Relaxed structures from a DFT study of Mg at the Σ5 (210)[001] symmetric tilt grain boundary in bcc W

They can include metastable forms and reference structures, such as a clean host or a free molecule. Learned potentials proposed many of the starting structures, and made any amorphous part.

A periodic cell (MgW145), relaxed in r2SCAN with the first 21 atoms held:
146
Lattice="12.676 0 0 0 7.0861 0 0 0 26.4684" pbc="T T T"
W 3.169 1.642 0
W 10.769 1.749 0.143
W 0.669 1.755 0.319
W 5.544 4.136 1.034
W 2.366 4.169 1.057
W 8.754 4.179 1.052
W 11.907 4.211 1.064
W 7.132 6.47 1.429
W 4.016 6.428 1.463
W 10.299 6.393 1.517
W 0.834 6.362 1.565
W 5.504 6.362 24.903
W 2.322 6.428 25.006
W 8.715 6.393 24.951
W 11.882 6.47 25.039
W 0.794 4.136 25.435
W 3.972 4.169 25.412
W 7.107 4.211 25.404
W 10.26 4.179 25.416
W 5.669 1.755 26.15
W 8.245 1.749 26.325
W 5.563 1.444 2.296
W 8.788 1.416 2.393
W 2.384 1.396 2.485
W 11.905 1.381 2.522
W 0.803 3.531 3.139
W 3.968 3.546 3.104
W 7.16 3.549 3.091
W 10.341 3.543 3.119
W 5.57 5.702 3.702
W 8.739 5.694 3.738
W 2.399 5.68 3.765
W 11.908 5.677 3.783
W 0.814 0.693 4.53
W 3.991 0.701 4.482
W 7.15 0.705 4.454
W 10.317 0.699 4.511
W 2.397 2.835 5.238
W 5.567 2.839 5.18
W 8.737 2.839 5.201
W 11.906 2.838 5.259
W 0.815 4.968 5.919
W 3.982 4.966 5.879
W 7.151 4.972 5.864
W 10.322 4.966 5.894
W 5.566 0.005 6.574
W 8.734 0.005 6.596
W 2.399 7.081 6.628
W 11.906 7.08 6.647
W 3.981 2.119 7.33
W 7.149 2.121 7.304
W 10.318 2.119 7.345
W 0.812 2.117 7.355
W 2.399 4.246 8.017
W 5.566 4.249 7.967
W 11.903 4.246 8.037
W 8.732 4.251 7.983
W 3.98 6.385 8.715
W 7.148 6.395 8.691
W 10.324 6.384 8.735
W 0.813 6.388 8.795
W 5.571 1.406 9.446
W 2.408 1.394 9.503
W 8.724 1.403 9.461
W 11.89 1.39 9.523
W 0.812 3.528 10.141
W 4.004 3.545 10.102
W 10.289 3.544 10.115
W 7.138 3.557 10.086
W 5.572 5.705 10.715
W 8.713 5.696 10.733
W 2.499 5.655 10.829
W 11.812 5.633 10.89
W 3.929 0.686 11.709
W 7.152 0.73 11.661
W 10.362 0.674 11.736
Mg 0.788 0.615 12.061
W 5.567 2.887 12.165
W 8.698 2.91 12.17
W 2.432 2.987 12.192
W 11.854 3.012 12.204
W 7.066 5.329 12.9
W 4.522 5.36 13.134
W 9.56 5.412 13.207
W 2.012 5.299 13.395
W 12.056 5.304 13.516
W 0.779 2.866 14.303
W 3.928 2.903 14.294
W 7.126 2.949 14.265
W 10.312 2.9 14.297
W 5.567 0.619 14.67
W 8.66 0.639 14.69
W 2.405 0.708 14.834
W 11.822 0.724 14.855
W 7.112 5.638 15.52
W 0.776 5.737 15.745
W 3.904 5.673 15.66
W 10.298 5.688 15.708
W 5.519 3.538 16.331
W 8.709 3.539 16.337
W 2.339 3.56 16.367
W 11.88 3.569 16.375
W 7.108 1.383 16.94
W 0.77 1.423 17.041
W 3.937 1.398 16.989
W 10.282 1.409 17.007
W 5.529 6.383 17.701
W 8.688 6.386 17.717
W 2.355 6.39 17.762
W 11.866 6.393 17.773
W 7.111 4.249 18.421
W 0.77 4.256 18.5
W 3.94 4.251 18.452
W 10.28 4.253 18.472
W 2.356 2.124 19.146
W 5.527 2.12 19.113
W 8.693 2.123 19.121
W 11.861 2.126 19.155
W 3.941 0.001 19.844
W 7.111 7.084 19.817
W 0.768 0.009 19.896
W 10.277 0.006 19.866
W 2.355 4.971 20.591
W 5.526 4.97 20.555
W 8.694 4.972 20.568
W 11.862 4.973 20.602
W 3.941 2.839 21.235
W 7.109 2.841 21.208
W 0.769 2.844 21.289
W 10.273 2.841 21.262
W 5.526 0.697 21.938
W 2.345 0.703 21.99
W 8.697 0.701 21.958
W 11.861 0.71 22.012
W 3.941 5.684 22.704
W 7.109 5.678 22.682
W 10.277 5.696 22.728
W 0.767 5.706 22.766
W 5.537 3.532 23.332
W 8.675 3.546 23.347
W 2.369 3.548 23.366
W 11.853 3.551 23.377
W 7.109 1.382 23.947
W 3.954 1.398 23.985
W 10.225 1.416 24.074
W 0.774 1.445 24.173

A periodic cell (MgW145), relaxed in r2SCAN with the first 21 atoms held:
146
Lattice="12.676 0 0 0 7.0861 0 0 0 26.4684" pbc="T T T"
W 3.169 1.642 0
W 10.769 1.749 0.143
W 0.669 1.755 0.319
W 5.544 4.136 1.034
W 2.366 4.169 1.057
W 8.754 4.179 1.052
W 11.907 4.211 1.064
W 7.132 6.47 1.429
W 4.016 6.428 1.463
W 10.299 6.393 1.517
W 0.834 6.362 1.565
W 5.504 6.362 24.903
W 2.322 6.428 25.006
W 8.715 6.393 24.951
W 11.882 6.47 25.039
W 0.794 4.136 25.435
W 3.972 4.169 25.412
W 7.107 4.211 25.404
W 10.26 4.179 25.416
W 5.669 1.755 26.15
W 8.245 1.749 26.325
W 5.564 1.444 2.296
W 8.788 1.417 2.397
W 2.384 1.396 2.482
W 11.9 1.381 2.521
W 0.797 3.531 3.133
W 3.968 3.544 3.102
W 7.16 3.55 3.093
W 10.335 3.545 3.124
W 5.572 5.702 3.704
W 8.735 5.694 3.744
W 2.396 5.681 3.759
W 11.898 5.677 3.782
W 0.807 0.695 4.526
W 3.993 0.699 4.476
W 7.151 0.707 4.462
W 10.309 0.698 4.512
W 2.393 2.837 5.224
W 5.568 2.839 5.182
W 8.733 2.838 5.216
W 11.895 2.838 5.257
W 0.805 4.966 5.904
W 3.983 4.97 5.872
W 7.15 4.967 5.873
W 10.311 4.97 5.909
W 2.394 0 6.607
W 5.571 0.005 6.577
W 8.727 7.084 6.618
W 11.888 7.08 6.644
W 0.803 2.118 7.349
W 3.979 2.119 7.309
W 7.146 2.12 7.327
W 10.307 2.119 7.348
W 2.392 4.25 7.989
W 5.562 4.248 7.97
W 8.725 4.246 8.012
W 11.893 4.247 8.032
W 0.797 6.386 8.735
W 3.976 6.395 8.696
W 7.147 6.385 8.714
W 10.308 6.388 8.793
W 2.396 1.403 9.462
W 5.554 1.404 9.45
W 8.713 1.394 9.503
W 11.902 1.393 9.519
W 0.827 3.545 10.114
W 7.111 3.546 10.102
W 10.303 3.53 10.138
W 3.972 3.555 10.088
W 2.402 5.7 10.732
W 5.543 5.699 10.719
W 8.619 5.647 10.845
W 11.994 5.643 10.867
W 0.75 0.679 11.731
W 3.971 0.728 11.666
W 7.185 0.689 11.714
Mg 10.305 0.615 12.06
W 2.401 2.893 12.169
W 5.532 2.899 12.168
W 8.674 3.003 12.195
W 11.927 3.006 12.199
W 3.982 5.324 12.902
W 1.466 5.374 13.184
W 6.502 5.4 13.158
W 9.001 5.307 13.442
W 11.641 5.311 13.471
W 0.766 2.898 14.3
W 3.956 2.946 14.267
W 7.152 2.91 14.292
W 10.3 2.871 14.3
W 2.409 0.634 14.686
W 5.501 0.63 14.679
W 8.662 0.716 14.835
W 11.922 0.72 14.851
W 3.949 5.638 15.521
W 0.761 5.684 15.692
W 7.152 5.681 15.675
W 10.295 5.738 15.746
W 2.357 3.539 16.34
W 5.546 3.539 16.332
W 8.727 3.565 16.364
W 11.862 3.568 16.373
W 3.948 1.383 16.945
W 0.782 1.405 17.008
W 7.122 1.404 16.987
W 10.295 1.426 17.036
W 2.371 6.385 17.719
W 5.527 6.385 17.706
W 8.707 6.394 17.757
W 11.878 6.393 17.772
W 3.946 4.25 18.427
W 7.119 4.252 18.448
W 0.783 4.253 18.476
W 10.293 4.258 18.494
W 2.365 2.123 19.129
W 5.526 2.122 19.113
W 8.703 2.125 19.139
W 11.878 2.127 19.154
W 7.11 0.002 19.836
W 3.939 7.085 19.826
W 0.785 0.007 19.878
W 10.296 0.009 19.881
W 2.362 4.97 20.578
W 5.526 4.97 20.556
W 8.702 4.974 20.581
W 11.877 4.973 20.601
W 3.942 2.84 21.224
W 7.11 2.841 21.219
W 0.78 2.842 21.279
W 10.285 2.843 21.271
W 5.523 0.697 21.938
W 2.351 0.704 21.981
W 8.703 0.701 21.966
W 11.873 0.71 22.012
W 3.941 5.683 22.698
W 7.11 5.68 22.689
W 10.286 5.696 22.735
W 0.776 5.706 22.759
W 5.538 3.532 23.332
W 2.373 3.548 23.362
W 8.678 3.546 23.351
W 11.86 3.551 23.377
W 7.111 1.382 23.948
W 3.955 1.398 23.983
W 10.23 1.416 24.077
W 0.781 1.445 24.172

A periodic cell (MgW145), relaxed in r2SCAN with the first 21 atoms held:
146
Lattice="12.676 0 0 0 7.0861 0 0 0 26.4684" pbc="T T T"
W 3.169 1.642 0
W 10.769 1.749 0.143
W 0.669 1.755 0.319
W 5.544 4.136 1.034
W 2.366 4.169 1.057
W 8.754 4.179 1.052
W 11.907 4.211 1.064
W 7.132 6.47 1.429
W 4.016 6.428 1.463
W 10.299 6.393 1.517
W 0.834 6.362 1.565
W 5.504 6.362 24.903
W 2.322 6.428 25.006
W 8.715 6.393 24.951
W 11.882 6.47 25.039
W 0.794 4.136 25.435
W 3.972 4.169 25.412
W 7.107 4.211 25.404
W 10.26 4.179 25.416
W 5.669 1.755 26.15
W 8.245 1.749 26.325
W 5.561 1.445 2.298
W 8.784 1.415 2.391
W 2.389 1.397 2.486
W 11.906 1.383 2.519
W 0.806 3.53 3.134
W 3.971 3.548 3.111
W 10.337 3.544 3.116
W 7.156 3.551 3.092
W 5.568 5.703 3.709
W 8.732 5.695 3.736
W 2.405 5.682 3.768
W 11.908 5.679 3.776
W 0.82 0.695 4.529
W 3.993 0.701 4.489
W 7.144 0.709 4.46
W 10.312 0.698 4.5
W 2.403 2.837 5.243
W 5.564 2.84 5.196
W 8.731 2.839 5.199
W 11.905 2.84 5.242
W 0.821 4.966 5.905
W 3.986 4.969 5.897
W 7.143 4.969 5.87
W 10.316 4.973 5.884
W 5.562 0.002 6.598
W 8.72 0.005 6.59
W 11.908 0.002 6.62
W 2.411 7.081 6.637
W 3.984 2.12 7.341
W 7.143 2.122 7.325
W 10.314 2.121 7.318
W 0.817 2.118 7.352
W 2.401 4.247 8.03
W 5.563 4.247 8
W 8.727 4.251 7.974
W 11.903 4.251 8.001
W 0.823 6.386 8.74
W 7.14 6.387 8.709
W 10.313 6.397 8.704
W 3.983 6.388 8.783
W 2.388 1.39 9.518
W 5.571 1.396 9.491
W 8.731 1.407 9.453
W 11.894 1.403 9.473
W 0.784 3.545 10.118
W 3.981 3.53 10.134
W 7.169 3.549 10.099
W 10.304 3.557 10.093
W 8.737 5.705 10.716
W 11.881 5.696 10.74
W 5.663 5.658 10.823
W 2.308 5.633 10.887
W 0.857 0.676 11.739
W 7.093 0.693 11.705
W 10.319 0.73 11.675
Mg 3.955 0.618 12.06
W 8.734 2.892 12.168
W 11.866 2.915 12.175
W 2.348 3.015 12.204
W 5.598 2.988 12.188
W 10.228 5.331 12.908
W 7.683 5.367 13.128
W 0.048 5.422 13.211
W 5.173 5.302 13.387
W 2.544 5.31 13.515
W 0.801 2.904 14.298
W 3.945 2.868 14.3
W 7.097 2.909 14.292
W 10.296 2.95 14.27
W 8.735 0.622 14.674
W 11.825 0.645 14.701
W 5.575 0.709 14.828
W 2.308 0.726 14.851
W 10.281 5.638 15.527
W 0.785 5.688 15.711
W 3.943 5.737 15.741
W 7.074 5.675 15.654
W 8.69 3.538 16.334
W 11.875 3.541 16.346
W 2.369 3.57 16.373
W 5.509 3.561 16.36
W 0.768 1.408 17.012
W 3.936 1.424 17.031
W 7.11 1.399 16.983
W 10.28 1.384 16.951
W 8.703 6.383 17.706
W 11.854 6.385 17.73
W 2.35 6.396 17.768
W 5.526 6.391 17.751
W 10.281 4.25 18.438
W 7.114 4.251 18.445
W 0.766 4.253 18.48
W 3.936 4.257 18.485
W 5.527 2.123 19.131
W 8.703 2.122 19.119
W 11.858 2.125 19.135
W 2.346 2.125 19.15
W 7.123 0.001 19.834
W 10.285 0.001 19.841
W 0.756 0.008 19.881
W 3.931 0.006 19.867
W 2.346 4.973 20.593
W 5.527 4.971 20.57
W 8.702 4.971 20.566
W 11.859 4.971 20.588
W 3.936 2.841 21.247
W 7.115 2.841 21.218
W 10.278 2.841 21.247
W 0.761 2.842 21.281
W 5.526 0.697 21.947
W 2.337 0.704 21.991
W 8.706 0.701 21.956
W 11.859 0.71 22.003
W 3.938 5.686 22.712
W 7.116 5.68 22.688
W 10.28 5.694 22.721
W 0.762 5.706 22.761
W 5.538 3.533 23.337
W 8.678 3.545 23.346
W 2.366 3.549 23.366
W 11.853 3.551 23.373
W 7.112 1.383 23.949
W 3.952 1.399 23.987
W 10.228 1.416 24.073
W 0.774 1.445 24.172

A periodic cell (MgW145), relaxed in r2SCAN with the first 21 atoms held:
146
Lattice="12.676 0 0 0 7.0861 0 0 0 26.4684" pbc="T T T"
W 3.169 1.642 0
W 10.769 1.749 0.143
W 0.669 1.755 0.319
W 5.544 4.136 1.034
W 2.366 4.169 1.057
W 8.754 4.179 1.052
W 11.907 4.211 1.064
W 7.132 6.47 1.429
W 4.016 6.428 1.463
W 10.299 6.393 1.517
W 0.834 6.362 1.565
W 5.504 6.362 24.903
W 2.322 6.428 25.006
W 8.715 6.393 24.951
W 11.882 6.47 25.039
W 0.794 4.136 25.435
W 3.972 4.169 25.412
W 7.107 4.211 25.404
W 10.26 4.179 25.416
W 5.669 1.755 26.15
W 8.245 1.749 26.325
W 5.562 1.44 2.296
W 8.789 1.412 2.395
W 2.387 1.392 2.486
W 11.905 1.377 2.522
W 0.802 3.526 3.136
W 3.968 3.541 3.102
W 7.161 3.544 3.091
W 10.339 3.538 3.118
W 5.572 5.696 3.704
W 8.738 5.687 3.74
W 2.399 5.675 3.767
W 11.906 5.672 3.787
W 0.813 0.688 4.529
W 3.993 0.694 4.482
W 7.152 0.697 4.456
W 10.316 0.692 4.513
W 2.396 2.829 5.234
W 5.57 2.83 5.184
W 8.737 2.829 5.21
W 11.905 2.831 5.258
W 0.813 4.959 5.912
W 3.982 4.957 5.876
W 7.153 4.958 5.871
W 10.321 4.957 5.895
W 2.396 7.076 6.625
W 5.569 7.077 6.574
W 8.735 7.073 6.6
W 11.904 7.073 6.652
W 3.982 2.11 7.33
W 7.151 2.101 7.313
W 0.811 2.109 7.352
W 10.318 2.107 7.35
W 2.397 4.243 8.013
W 5.566 4.233 7.965
W 8.733 4.233 7.992
W 11.903 4.239 8.043
W 3.972 6.377 8.707
W 7.151 6.378 8.702
W 10.33 6.37 8.74
W 0.81 6.375 8.765
W 5.55 1.388 9.447
W 2.384 1.39 9.485
W 8.746 1.377 9.473
W 11.913 1.374 9.529
W 0.818 3.535 10.126
W 3.991 3.546 10.103
W 7.135 3.501 10.097
W 10.308 3.535 10.12
W 5.546 5.68 10.689
W 8.716 5.651 10.744
W 2.429 5.676 10.826
W 11.909 5.641 10.938
W 3.974 0.719 11.682
W 10.316 0.668 11.742
W 0.787 0.623 11.797
Mg 7.166 0.651 11.997
W 2.409 2.946 12.175
W 5.519 2.91 12.175
W 8.759 2.938 12.178
W 11.892 2.969 12.195
W 6.976 5.081 12.836
W 4.41 5.438 13.088
W 9.467 5.468 13.244
W 1.894 5.373 13.375
W 11.973 5.359 13.556
W 0.771 2.905 14.296
W 7.154 2.856 14.274
W 10.317 2.943 14.287
W 3.925 2.964 14.277
W 2.368 0.714 14.745
W 5.516 0.659 14.745
W 8.718 0.695 14.8
W 11.873 0.744 14.801
W 7.12 5.684 15.482
W 3.889 5.691 15.638
W 10.292 5.707 15.731
W 0.77 5.727 15.757
W 5.525 3.564 16.325
W 8.711 3.567 16.341
W 2.339 3.563 16.358
W 11.875 3.576 16.377
W 0.771 1.432 17.026
W 3.941 1.416 16.979
W 7.109 1.402 16.971
W 10.281 1.428 17.014
W 2.36 6.406 17.75
W 5.53 6.395 17.696
W 8.682 6.399 17.725
W 11.864 6.409 17.774
W 3.938 4.264 18.444
W 7.108 4.268 18.413
W 0.771 4.264 18.5
W 10.279 4.265 18.479
W 2.355 2.133 19.139
W 5.522 2.132 19.11
W 8.694 2.135 19.126
W 11.863 2.136 19.157
W 3.939 0.01 19.84
W 7.108 0.006 19.822
W 0.77 0.018 19.893
W 10.278 0.016 19.871
W 2.356 4.979 20.586
W 5.524 4.978 20.554
W 8.693 4.98 20.571
W 11.863 4.981 20.602
W 3.939 2.846 21.231
W 7.107 2.85 21.209
W 0.769 2.849 21.287
W 10.275 2.849 21.265
W 5.523 0.704 21.936
W 2.345 0.709 21.986
W 8.696 0.707 21.959
W 11.862 0.714 22.012
W 3.94 5.689 22.703
W 7.107 5.684 22.685
W 10.277 5.7 22.73
W 0.768 5.709 22.765
W 5.536 3.536 23.331
W 8.674 3.55 23.347
W 2.369 3.552 23.363
W 11.854 3.555 23.378
W 7.108 1.385 23.947
W 3.953 1.401 23.984
W 10.225 1.419 24.075
W 0.777 1.447 24.174

A periodic cell (MgW145), relaxed in r2SCAN with the first 21 atoms held:
146
Lattice="12.676 0 0 0 7.0861 0 0 0 26.4684" pbc="T T T"
W 3.169 1.642 0
W 10.769 1.749 0.143
W 0.669 1.755 0.319
W 5.544 4.136 1.034
W 2.366 4.169 1.057
W 8.754 4.179 1.052
W 11.907 4.211 1.064
W 7.132 6.47 1.429
W 4.016 6.428 1.463
W 10.299 6.393 1.517
W 0.834 6.362 1.565
W 5.504 6.362 24.903
W 2.322 6.428 25.006
W 8.715 6.393 24.951
W 11.882 6.47 25.039
W 0.794 4.136 25.435
W 3.972 4.169 25.412
W 7.107 4.211 25.404
W 10.26 4.179 25.416
W 5.669 1.755 26.15
W 8.245 1.749 26.325
W 5.563 1.439 2.296
W 8.787 1.411 2.396
W 2.384 1.391 2.485
W 11.903 1.375 2.522
W 0.8 3.524 3.137
W 3.967 3.539 3.103
W 7.16 3.544 3.093
W 10.338 3.537 3.121
W 5.571 5.694 3.705
W 8.737 5.686 3.744
W 2.396 5.673 3.766
W 11.903 5.669 3.789
W 0.81 0.683 4.531
W 3.991 0.689 4.48
W 7.151 0.697 4.458
W 10.314 0.689 4.514
W 2.393 2.823 5.236
W 5.567 2.827 5.181
W 8.737 2.828 5.212
W 11.901 2.827 5.263
W 0.809 4.954 5.916
W 3.981 4.953 5.879
W 7.15 4.96 5.874
W 10.317 4.956 5.904
W 2.393 7.068 6.627
W 5.565 7.077 6.579
W 8.732 7.076 6.608
W 11.898 7.067 6.657
W 3.978 2.1 7.324
W 7.147 2.105 7.317
W 0.804 2.097 7.357
W 10.313 2.104 7.352
W 2.391 4.226 8.015
W 5.561 4.229 7.966
W 8.726 4.236 8.005
W 11.896 4.23 8.052
W 3.976 6.364 8.71
W 7.147 6.376 8.709
W 0.805 6.363 8.77
W 10.318 6.368 8.759
W 5.556 1.395 9.444
W 2.393 1.367 9.486
W 8.723 1.387 9.475
W 11.895 1.363 9.535
W 0.806 3.512 10.13
W 3.981 3.53 10.102
W 7.122 3.535 10.096
W 10.294 3.523 10.127
W 5.553 5.689 10.695
W 2.406 5.65 10.822
W 8.697 5.67 10.787
W 11.884 5.624 10.95
W 3.94 0.69 11.659
W 7.16 0.702 11.696
W 0.776 0.605 11.817
W 10.334 0.637 11.781
W 5.541 2.835 12.168
W 2.401 2.891 12.175
W 8.696 2.909 12.175
W 11.88 2.948 12.201
Mg 4.271 5.224 12.941
W 6.893 5.323 12.969
W 9.365 5.393 13.293
W 1.767 5.381 13.383
W 11.915 5.346 13.554
W 0.769 2.917 14.297
W 3.931 2.855 14.279
W 10.317 2.908 14.293
W 7.147 2.962 14.269
W 5.556 0.653 14.713
W 8.695 0.686 14.71
W 2.386 0.71 14.776
W 11.876 0.739 14.805
W 3.923 5.7 15.604
W 7.16 5.679 15.565
W 10.3 5.714 15.738
W 0.768 5.721 15.757
W 2.353 3.579 16.346
W 5.532 3.569 16.315
W 8.727 3.556 16.342
W 11.874 3.574 16.376
W 7.115 1.409 16.947
W 0.787 1.435 17.018
W 3.953 1.424 16.979
W 10.291 1.424 17.013
W 2.383 6.41 17.732
W 5.528 6.397 17.687
W 8.697 6.404 17.727
W 11.876 6.41 17.776
W 3.95 4.269 18.437
W 7.118 4.265 18.419
W 0.785 4.266 18.49
W 10.288 4.265 18.484
W 2.363 2.136 19.134
W 5.531 2.134 19.105
W 8.701 2.134 19.122
W 11.87 2.137 19.154
W 3.946 0.013 19.834
W 7.114 0.011 19.817
W 0.78 0.02 19.887
W 10.287 0.018 19.871
W 5.53 4.98 20.55
W 2.363 4.983 20.579
W 8.699 4.981 20.57
W 11.872 4.983 20.601
W 3.946 2.849 21.227
W 7.113 2.851 21.209
W 10.281 2.85 21.264
W 0.777 2.852 21.283
W 5.527 0.706 21.934
W 2.351 0.712 21.984
W 8.701 0.708 21.958
W 11.868 0.716 22.011
W 3.944 5.691 22.701
W 7.111 5.686 22.684
W 10.282 5.701 22.73
W 0.774 5.711 22.762
W 5.539 3.537 23.329
W 8.677 3.55 23.347
W 2.372 3.555 23.361
W 11.857 3.556 23.375
W 7.11 1.386 23.946
W 3.956 1.402 23.983
W 10.228 1.418 24.075
W 0.777 1.448 24.172

A periodic cell (MgW145), relaxed in r2SCAN with the first 21 atoms held:
146
Lattice="12.676 0 0 0 7.0861 0 0 0 26.4684" pbc="T T T"
W 3.169 1.642 0
W 10.769 1.749 0.143
W 0.669 1.755 0.319
W 5.544 4.136 1.034
W 2.366 4.169 1.057
W 8.754 4.179 1.052
W 11.907 4.211 1.064
W 7.132 6.47 1.429
W 4.016 6.428 1.463
W 10.299 6.393 1.517
W 0.834 6.362 1.565
W 5.504 6.362 24.903
W 2.322 6.428 25.006
W 8.715 6.393 24.951
W 11.882 6.47 25.039
W 0.794 4.136 25.435
W 3.972 4.169 25.412
W 7.107 4.211 25.404
W 10.26 4.179 25.416
W 5.669 1.755 26.15
W 8.245 1.749 26.325
W 5.563 1.447 2.296
W 8.786 1.421 2.397
W 2.383 1.4 2.484
W 11.9 1.387 2.522
W 0.797 3.537 3.136
W 3.968 3.552 3.104
W 7.159 3.559 3.097
W 10.335 3.552 3.125
W 5.572 5.711 3.706
W 8.735 5.704 3.745
W 2.396 5.69 3.761
W 11.899 5.687 3.785
W 0.806 0.705 4.529
W 3.992 0.71 4.479
W 7.15 0.718 4.462
W 10.309 0.711 4.516
W 2.393 2.849 5.229
W 5.568 2.851 5.185
W 8.735 2.852 5.218
W 11.897 2.853 5.26
W 0.803 4.98 5.91
W 3.983 4.981 5.876
W 7.151 4.985 5.881
W 10.311 4.983 5.908
W 2.393 0.015 6.612
W 5.571 0.021 6.581
W 8.729 0.017 6.619
W 11.888 0.012 6.652
W 3.978 2.136 7.32
W 7.147 2.139 7.328
W 0.802 2.133 7.353
W 10.308 2.136 7.358
W 2.39 4.265 7.995
W 5.566 4.266 7.977
W 8.728 4.271 8.022
W 11.893 4.266 8.05
W 0.794 6.404 8.746
W 3.977 6.41 8.697
W 7.161 6.412 8.73
W 10.302 6.398 8.777
W 2.388 1.423 9.461
W 5.564 1.435 9.45
W 8.728 1.426 9.484
W 11.886 1.41 9.524
W 0.819 3.556 10.13
W 3.97 3.572 10.095
W 7.125 3.582 10.118
W 10.301 3.57 10.151
W 2.396 5.715 10.739
W 5.539 5.721 10.706
W 8.693 5.702 10.857
W 11.928 5.681 10.909
W 3.969 0.736 11.67
W 7.152 0.717 11.684
W 0.785 0.683 11.763
W 10.32 0.656 11.753
W 2.404 2.902 12.176
W 5.531 2.92 12.173
W 8.691 2.859 12.188
W 11.906 2.963 12.201
W 4.014 5.345 12.922
W 6.544 5.394 13.066
W 1.463 5.373 13.184
Mg 9.041 5.232 13.518
W 11.662 5.321 13.504
W 10.29 2.839 14.299
W 0.768 2.9 14.297
W 3.95 2.946 14.27
W 7.147 2.9 14.291
W 2.398 0.641 14.692
W 5.519 0.606 14.653
W 8.681 0.693 14.801
W 11.899 0.704 14.777
W 3.937 5.626 15.525
W 7.146 5.651 15.635
W 0.761 5.673 15.684
W 10.295 5.691 15.773
W 2.354 3.525 16.345
W 5.539 3.515 16.338
W 8.719 3.532 16.361
W 11.862 3.538 16.372
W 3.95 1.365 16.939
W 0.783 1.389 17.002
W 7.123 1.37 16.973
W 10.291 1.398 17.02
W 2.372 6.369 17.716
W 5.533 6.365 17.696
W 8.706 6.368 17.749
W 11.883 6.378 17.761
W 3.946 4.232 18.424
W 7.117 4.228 18.445
W 0.781 4.237 18.472
W 10.293 4.232 18.496
W 2.364 2.105 19.125
W 5.526 2.099 19.111
W 8.704 2.102 19.136
W 11.877 2.107 19.151
W 3.941 7.069 19.821
W 7.112 7.069 19.83
W 0.785 7.079 19.876
W 10.294 7.077 19.875
W 2.363 4.956 20.575
W 5.528 4.955 20.552
W 8.703 4.958 20.577
W 11.877 4.961 20.595
W 3.943 2.826 21.221
W 7.112 2.826 21.216
W 0.78 2.83 21.276
W 10.286 2.828 21.27
W 5.525 0.684 21.937
W 2.352 0.692 21.978
W 8.705 0.688 21.964
W 11.874 0.698 22.01
W 3.942 5.674 22.695
W 7.111 5.67 22.686
W 10.286 5.686 22.731
W 0.776 5.696 22.757
W 5.539 3.524 23.331
W 2.373 3.54 23.361
W 8.678 3.539 23.351
W 11.86 3.544 23.376
W 7.112 1.376 23.947
W 3.955 1.391 23.982
W 10.231 1.411 24.076
W 0.781 1.439 24.168
